Calculated properties

At the PET-OMat-S (machine-learned potential) level, Al1 Ga1 N2 in R$\bar{3}$m shows a volume of 9.1 Å³ per atom.
According to r²SCAN+rVV10, Bi1 Mg2 O6 Y1 in R3 has a volume of 12.1 Å³ per atom.